{"formula": "gallium arsenide GaAs", "sg": "F-43m, cubic", "case": "coherent twin boundary with (111) as the twin plane, a rotation twin, under 2% tensile biaxial strain in the plane, repeated every 36 Å", "xc": "HSE06 on r2SCAN geometries", "remark": "not checked against measurements; a shift away from the gap comes only from the repetition", "computed band gap reduction [eV]": -0.012, "valence-band offset relative to the perfect crystal (positive when the edge is higher) [eV]": -0.003, "conduction band minimum relative to that of the pristine bulk [eV]": 0.008}
{"formula": "elementary step CH3NC(CH2)NCH* + * → CH3NCCH2* + HCN* on Ru(10-11)", "xc": "harmonic transition-state theory on RPBE//rev-vdW-DF2", "log10 k_fwd (s⁻¹) at 200 °C": 8.6, "log10 k_fwd (s⁻¹) at 300 °C": 9.5, "log10 k_fwd (s⁻¹) at 400 °C": 10.1, "log10 of the backward rate constant in site⁻¹ s⁻¹ at 300 °C and unit coverages": 0.0}
{"formula": "amorphous mixed oxide of indium, gallium and zinc in the atomic proportions 2:2:1", "case": "11 O atoms (those within 4 Å of the defect) at interstitial H (charge -1; as H on metal; nearest metals In at 1.9 Å, In at 2.0 Å, In at 2.8 Å, In at 3.1 Å and In at 3.4 Å)", "xc": "r²SCAN", "remark": "not checked against measurements; a learned potential made the glass; usually not the lowest form at this charge; without the cell's charged background, about 0.2 eV higher per unit of positive charge", "average initial-state O 1s core-level binding energy shift relative to the same atoms in the defect-free structure [eV]": -0.06}
{"formula": "Cr–H bond scission on electron attachment to gas-phase CrH giving Cr⁻ and neutral H", "xc": "B2GP-PLYP-D3(BJ)//ωB97X-D3(BJ)", "remark": "not checked against measurements", "thermodynamic threshold (T = 0 K) [eV]": 1.66}
{"formula": "α-cristobalite SiO2(101) with 4.9 single silanols per nm²", "case": "N atom (in C8H24N4Ta; bonded to 2 C and Ta; accepting an H bond from O; one of 4 alike) of the adsorbed product of the step O-H* + Ta(NMe2)5 → O-Ta(NMe2)4* + HNMe2, coverage 0.61 per nm²", "xc": "r2SCAN on r2SCAN+rVV10 geometries", "remark": "the product may have lower forms", "ground-state Bader charge of N [e]": -1.28, "Q_Bader of N (final state, incl. core-hole charge) [e]": -1.20, "Bader electron gain ΔN of the adsorbate in response to core ionization (overestimates the transferred charge)": 0.12, "full span of initial-state N 1s XPS shifts within the set of like atoms (highest − lowest) [eV]": 0.40}
{"formula": "parallel SnS2-on-ZrS2 heterobilayer sliding from the AbC AbC to the AbC BcA configuration", "case": "sites lettered from the bottom, anions in capitals, strained to a common lattice", "xc": "r2SCAN+rVV10", "remark": "not checked against measurements", "sliding barrier (out of AbC AbC stacking) [meV per unit cell]": 20.99, "sliding barrier per area (out of AbC AbC stacking) [meV/Å²]": 1.804, "sliding barrier (out of AbC BcA stacking) [meV per unit cell]": 7.86, "peak interlayer shear stress (out of AbC AbC stacking) [MPa]": 381}
{"formula": "bare α-Al2O3(0001)", "case": "surface O atom (bonded to 5 Al; 2.2 Å below the adsorbate-free surface's top heavy atom) beside reacted ZnEt2 (split into C2H5Zn (on O) and C2H5 (on Al)), coverage 0.73 per nm²", "xc": "r2SCAN+rVV10", "remark": "other products may be lower", "O-Al bond length (min) [angstrom]": 1.88, "longest O–Al bond length [angstrom]": 2.15}
{"formula": "SiCl4 adsorbate on an AlN(10-10) slab whose top Al each carry one F and whose top N each carry one H", "case": "coverage 1.08 per nm², intact", "xc": "rev-vdW-DF2//r2SCAN+rVV10", "remark": "not checked against measurements", "binding energy to the surface (negative if bound) [eV]": -0.38}
{"formula": "unsupported 8-cation-layer (011) slab cleaved from ferroelectric o-ZrO2 (Pca21)", "case": "polar axis c, with 1 HCl taken up on each face per 38 Å² cell", "xc": "r2SCAN+rVV10", "remark": "not checked against measurements; it may have no barrier to the lower form; only metastable", "average M–(μ_2-OH) bond length at the P− surface [angstrom]": 2.20, "⟨q_Bader⟩ for OH coordinated by 2 cations on the negative polar face [e]": -0.70}
{"formula": "argutite (GeO2)", "case": "vacancy–As complex (v_{O}–As_{Ge}), in its lowest form at each charge", "xc": "HSE", "remark": "the pair may not be bound; its two charges lie on unlike sites or axes; not checked against measurements", "(+3/+1) charge transition level above the VBM at -1.5% hydrostatic volume change [eV]": 1.517, "(+3/+1) charge transition level above the VBM at +1.5% hydrostatic volume change [eV]": 1.545, "defect level E(+3/+1) − Ev, (001) biaxial strain of -2% [eV]": 1.556, "defect level E(+3/+1) − Ev, (001) biaxial strain of +2% [eV]": 1.577, "ε(+3/+1) − E_VBM under [100] uniaxial stress at -1% strain [eV]": 1.537, "ε(+3/+1) − E_VBM under [100] uniaxial stress at +1% strain [eV]": 1.539}
{"formula": "isolated Pd⁰–Ba⁰ atom pair", "case": "lowest electronic state found, classical scattering by the repulsive part of the potential, Ba striking Pd at rest, by laboratory energy", "xc": "scalar-relativistic r2SCAN", "remark": "not checked against measurements", "Sn(E = 229 eV) [eV Å²]": 585, "Sn(E = 687 eV) [eV Å²]": 1180, "Sn(E = 2290 eV) [eV Å²]": 2280, "Sn(E = 6871 eV) [eV Å²]": 3710}
{"formula": "hydrogen loss from adsorbed CH2NH2 (CH2NH2* → CHNH2* + H*) on the Si/Ti-terminated C54-TiSi2(131) slab with bulk axes a < b < c", "xc": "rev-vdW-DF2", "TS C···H distance (bond cleavage) [angstrom]": 1.68, "rigid-slab imaginary frequency at the first-order saddle point, given as a positive number [cm^-1]": 1055, "q_ads(TS), net Bader charge [e]": -1.11, "zero-point energy contribution to the forward activation barrier [eV]": -0.18}
{"formula": "Cu on the Si site at the (112)[1-10] symmetric tilt grain boundary in C11b WSi2", "case": "substituting for Si 2.8 Å from the boundary plane, one solute atom per 0.82 nm²", "xc": "r²SCAN", "remark": "not checked against measurements", "solute segregation energy, referenced to a substitutional site in bulk WSi2 (negative values favour segregation) [eV]": -0.09}
{"formula": "gaseous SiCl(OH)3", "case": "name: chlorotrihydroxysilane", "xc": "binary-encounter-Bethe (BEB) theory on Hartree-Fock orbitals with an ωB97M-V threshold", "remark": "not checked against measurements", "total EI cross section (100 eV) [Å²]": 10.2, "total EI cross section (200 eV) [Å²]": 8.56, "total EI cross section (500 eV) [Å²]": 5.22, "total EI cross section (1000 eV) [Å²]": 3.21}
{"formula": "regular Al-O bond near the a-Al2O3/a-In3GaZn2O8 interface", "case": "0.1 Å into the amorphous In3GaZn2O8 from interface 1, total charge 0, reaction: Al-O + H2 → Al-H + H-O", "xc": "HISS + transition-state theory with a kT/h prefactor", "remark": "one path at one site in one model; not checked against measurements", "log10 of the ZPE-corrected forward rate constant in s⁻¹ at 125 °C": -17.6, "log10 of the ZPE-corrected forward rate constant in s⁻¹ at 400 °C": -4.9, "log10 kr (s⁻¹, ZPE-corrected, T = 125 °C)": 0.7, "log10 kr (s⁻¹, ZPE-corrected, T = 400 °C)": 5.9}
{"formula": "Σ11 (113)[1-10] symmetric tilt grain boundary in fluorite CoSi2", "xc": "PBEsol + Landauer transport", "remark": "the same calculation in r2SCAN missed its lab check on pure metals' clean boundaries", "RA product [fΩ m²]": 1.85, "mean electron reflectivity [%]": 60.0, "ballistic Landauer conductance per unit area [×10¹⁵ S/m²]": 0.3240}
{"formula": "gas-phase reaction BBr3(OMe2) → BBr3 + Me2O", "xc": "a collision-limit estimate on ωB97M(2)//PBE0-D3(BJ)", "remark": "not checked against measurements", "upper-limit estimate of log10(k∞ / s⁻¹) at T = 200 °C": 11.6, "upper-limit estimate of log10(k∞ / s⁻¹) at T = 300 °C": 12.7}
{"formula": "gas-phase reaction HF + cyclo[OSiH2OSiH2] → HOSiH2OSiH2F", "case": "second reactant: a molecular model of a siloxane ring of two Si; surface modeled: silica", "xc": "ωB97X-D3(BJ)", "entropy change of the reaction at 298 K and 1 bar [J/(mol K)]": -94.2, "zero-point energy correction to the reaction enthalpy [kJ/mol]": 8.8}
{"formula": "gas-phase dissociative ionization e⁻ + Ge(SiMe3)Cl3 → Ge(SiMe3)Cl2 + Cl⁺ + 2 e⁻", "xc": "r2SCAN-D4//ωB97X-D3(BJ)", "remark": "not checked against measurements", "thermodynamic threshold (T = 0 K) [eV]": 16.87}
{"formula": "bare W(110) surface", "case": "reaction Hf(NMe2)4 → Hf(NMe2)3* + NMe2* (Hf(NMe2)4 = tetrakis(dimethylamido)hafnium) at a full inhibitor layer of acetic acid (bound by AcOH → C2H3O2* + ½ H2; 7.4 per nm²), 1.48 nm² cell, gas at 10 Pa", "xc": "transition-state theory on optB88-vdW//r2SCAN+rVV10", "remark": "not checked against measurements; from a constrained structure, not a true saddle; the inhibitors move aside, over an unknown barrier; with estimated vibrations", "log10 of the surface reaction rate constant relative to the adsorbed state, k in s⁻¹, T = 250 °C": -55.0}
{"formula": "amorphous In-Ga-O with In:Ga = 1:2", "case": "O atom (bonded to 2 In and 2 Ga at 1.90 to 2.23 Å), defect-free, quenched sample 1", "xc": "r2SCAN with semicore states", "remark": "such values missed their lab check; a learned potential made the glass", "electric quadrupole coupling constant C_Q of the O-17 nucleus [MHz]": -2.90}
{"formula": "the gas-phase dissociation GaBr3(C2H4)⁻ → GaBr2(C2H4) + Br⁻", "xc": "ωB97M-V//ωB97X-D3(BJ)", "remark": "not checked against measurements", "energy change on dissociation at 0 K [eV]": 2.32}
{"formula": "O-precovered Mo(110) (10.7 O per nm²) with adsorbed SiH4", "case": "1.12 nm² cell", "xc": "optB88-vdW//rev-vdW-DF2", "remark": "the same calculation in rev-vdW-DF2 missed its lab check on clean surfaces; an adsorbed state may be short-lived; it may split as it lands; the layer has a lower arrangement that the search missed; it binds differently on the clean surface", "adsorption energy difference from the bare surface (positive if weaker) [eV]": 1.58}
{"formula": "CH2CNCH2(a) → CH2CNCH(a) + H(a) on the Al-terminated (100) face of RuAl", "xc": "harmonic transition-state theory on r2SCAN+rVV10//rev-vdW-DF2", "remark": "the same calculation in rev-vdW-DF2 missed its lab check on barriers; the barrier may be too low, as DFT didn't follow the whole path", "log10 k_fwd (s⁻¹) at 200 °C": -3.7, "log10 k_fwd (s⁻¹) at 300 °C": -0.7, "log10 k_fwd (s⁻¹) at 400 °C": 1.4, "log10 of the backward rate constant in site⁻¹ s⁻¹ at 300 °C and unit coverages": 7.8}
{"formula": "molecule of O2 occupying an interstice in an amorphous oxide of In and Ga in the atomic ratio 2:1", "case": "at a site beside a void where it rests at charge 0 as a triplet O2 molecule, with O bonded to no metal, and O bonded to no metal, Fermi level at the conduction band minimum, against O2 gas", "xc": "HSE06 (relaxed in HSE06)", "remark": "a learned potential made the glass; not checked against measurements, and a related check on crystals missed; without dispersion; one site in one model; includes a lasting rearrangement of the glass", "charged-state formation energy (q = -2) [eV]": 0.78}
{"formula": "ordered Hf0.5Zr0.5O2", "sg": "Pc, monoclinic", "case": "H–Ga complex (H_{i}–Ga_{Hf}), polar orthorhombic phase, Hf and Zr in alternate (001) planes, charge 0, C1 symmetry, atom: the defect's H, with 1 O, 1 Zr and 1 Hf as neighbours", "xc": "r²SCAN", "highest local vibrational mode (LVM) frequency with only this atom allowed to move [cm^-1]": 3364, "second-highest vibrational wavenumber from the single-atom partial Hessian (all other atoms frozen) [cm^-1]": 1080, "single-atom vibrational frequency in the softest direction with all other atoms frozen [cm^-1]": 611}
{"formula": "reaction WOI2(g) + e⁻ → WOI⁺(g) + I(g) + 2e⁻", "xc": "B2GP-PLYP-D3(BJ)//ωB97X-D3(BJ)", "remark": "not checked against measurements", "thermodynamic threshold (T = 0 K) [eV]": 11.58}
{"formula": "(2×1)-reconstructed Si0.5Ge0.5(100) with each dimer atom capped by one Cl", "case": "reaction AsH3 → AsH2* + H*, 1.22 nm² cell", "xc": "ωB97M-V//r2SCAN+rVV10", "remark": "not checked against measurements; one random arrangement of the alloy", "reaction energy from the separated reactants to the adsorbed products [eV]": 0.14}
{"formula": "Σ11 (113)[1-10] symmetric tilt grain boundary in rock-salt TiN", "xc": "r²SCAN", "min. N-N interatomic distance, d_min [angstrom]": 2.84, "minimum N-Ti distance [angstrom]": 1.88, "min. Ti-Ti interatomic distance, d_min [angstrom]": 2.81}
{"formula": "B20 ReSi", "case": "r2SCAN structure", "xc": "PBEsol + Boltzmann transport with a constant relaxation time", "remark": "the same calculation in r2SCAN missed its lab check on Hall coefficients for a constant mean free path; the mean Hall coefficient's sign depends on the scattering that is assumed", "ordinary Hall coefficient for ωcτ ≪ 1 at 295 K (RH < 0 for electrons) [×10⁻¹⁰ m³/C]": -0.419}
{"formula": "hydroxylated hexagonal La2O3(0001) (10.0 OH/nm²)", "case": "surface O atom (bonded to 2 La, and to Hf of the adsorbate; 0.3 Å below the adsorbate-free surface's top heavy atom) beside the adsorbed product of the step O-H* + Hf(NMe2)4 → O-Hf(NMe2)3* + HNMe2, coverage 0.83 per nm²", "xc": "r2SCAN+rVV10", "remark": "one of several forms of this termination; the surface is metastable, as it has a lower form; the product may have lower forms", "O-La bond length (min) [angstrom]": 2.37, "longest O–La bond length [angstrom]": 2.40, "length of the O-Hf bond to the adsorbed species [angstrom]": 2.00}
{"formula": "Si(001)-2×1 with H background coverage around the reaction site and one P atom just beneath that site", "case": "reaction Cl* + H* → HCl(g) (recombinative desorption) at the two atoms of one dimer (Si-Cl and Si-H), 2.36 nm² cell", "xc": "HSE06-D3(BJ)//r2SCAN+rVV10", "remark": "not checked against measurements", "desorption energy of the gas-phase product [eV]": 0.22}